Simulation summary

SrPt<sub>2</sub>InSb [P2<sub>1</sub>/m, no. 11] by r²SCAN -> 5s orbital population per Sb atom (occupied states) 1.7, band center ε_5s − E<sub>F</sub> of occupied Sb states -10.10 eV, 5p orbital population per Sb atom (occupied states) 3.6, band center ε_5p − E<sub>F</sub> of occupied Sb states -3.94 eV
Mg<sub>6</sub>NiCoO<sub>8</sub> [P4/mmm, no. 123] by r²SCAN+U -> 3d orbital population per Ni atom (occupied states) 8.2, nickel 3d band centre (filled states only, valence band top at zero) -3.06 eV, 3d orbital population per Co atom (occupied states) 7.2, cobalt 3d band centre (filled states only, valence band top at zero) -2.48 eV, 2p orbital population per O atom (occupied states) 5.5, oxygen 2p band centre (filled states only, valence band top at zero) -3.01 eV
Er2SiO4S [Cmce] by r²SCAN -> 3p orbital population per S atom (occupied states) 4.8, sulfur 3p band centre (filled states only, valence band top at zero) -1.96 eV
Ba<sub>2</sub>AgPuO<sub>6</sub> [I4/m, no. 87] by r²SCAN+U -> 5f orbital population per Pu atom (occupied states) 4.8, plutonium 5f band centre (filled states only, valence band top at zero) -2.54 eV, 2p orbital population per O atom (occupied states) 4.8, oxygen 2p band centre (filled states only, valence band top at zero) -2.85 eV
ScTi<sub>3</sub>Sb<sub>2</sub> [I4mm, no. 107] by r²SCAN -> 3d orbital population per Sc atom (occupied states) 2.0, band center ε_3d − E<sub>F</sub> of occupied Sc states -1.87 eV, 3d orbital population per Ti atom (occupied states) 3.0, band center ε_3d − E<sub>F</sub> of occupied Ti states -1.43 eV, 5s orbital population per Sb atom (occupied states) 1.5, band center ε_5s − E<sub>F</sub> of occupied Sb states -10.30 eV
Mn<sub>3</sub>Pt<sub>4</sub>Au [Pmmm, no. 47] by r²SCAN -> 3d orbital population per Mn atom (occupied states) 5.5, band center ε_3d − E<sub>F</sub> of occupied Mn states -3.22 eV, 5d orbital population per Pt atom (occupied states) 9.1, band center ε_5d − E<sub>F</sub> of occupied Pt states -3.29 eV, 5d orbital population per Au atom (occupied states) 9.6, band center ε_5d − E<sub>F</sub> of occupied Au states -4.78 eV
Ca<sub>2</sub>NiAsN [P4/mmm, no. 123] by r²SCAN -> 3d orbital population per Ni atom (occupied states) 8.6, band center ε_3d − E<sub>F</sub> of occupied Ni states -2.07 eV, 4s orbital population per As atom (occupied states) 1.8, band center ε_4s − E<sub>F</sub> of occupied As states -10.22 eV, 4p orbital population per As atom (occupied states) 4.6, band center ε_4p − E<sub>F</sub> of occupied As states -2.06 eV
K<sub>5</sub>Hf<sub>2</sub>F<sub>13</sub> [C2/m, no. 12] by r²SCAN -> 3p orbital population per K atom (occupied states) 6.0, potassium 3p band centre (filled states only, valence band top at zero) -9.25 eV, 5d orbital population per Hf atom (occupied states) 1.4, hafnium 5d band centre (filled states only, valence band top at zero) -2.44 eV, 2p orbital population per F atom (occupied states) 5.7, fluorine 2p band centre (filled states only, valence band top at zero) -1.31 eV